| compound | symmetry | system | theory | result |
|---|---|---|---|---|
| MnInAl | #69 | -2.4% biaxial strain in the (010) plane, other dimensions held | PET-OMat-S (machine-learned potential) | E(ε) − E(0) 14.47 meV per atom; direction-averaged in-plane stress σip (positive for tension) -4.864 GPa |
| Cd3HgS2Se2 | #25 | +1.5% biaxial strain in the (100) plane, other dimensions held | B3LYP | calculated band gap 1.41 eV |
| cubic LaH2 | - | +0.75% uniaxial strain along [001] | PBEsol | lowest zone-center optical phonon frequency (negative if imaginary) 835.7 cm^-1 |
| RuCu4Al10 | R-3m | +2.4% biaxial strain in the (0001) plane | PBE | density of states within about 0.4 eV of the Fermi energy 0.348 states/eV per atom |